{"compound": "InGaZnO4 with an amorphous structure", "system": "O atom (bonded to 2 In and 1 Zn; 2.61 Å from the defect) at an O vacancy holding one H (charge -1; as H on metal; the missing O was bonded to 1 In, 1 Ga and 2 Zn; nearest metals Ga at 2.0 Å, In at 2.1 Å, Zn at 2.3 Å, Zn at 2.4 Å and In at 3.6 Å)", "method": "LAK on r²SCAN geometries", "remark": "such values missed their lab check; a learned potential made the glass; it may ionize in a larger cell; metals trap two of the electrons, and in HSE06 such forms are almost never as stable as charge +1", "quadrupole coupling C_Q of ¹⁷O [MHz]": 4.44}